Simulation summary

half-Heusler YPtBi / GGA-PBEsol / volume: 24.5 Å^3/atom
MnFeAlAs [P21], -1% uniaxial strain along [100] / GGA-PBEsol / volume: 12.5 Å^3/atom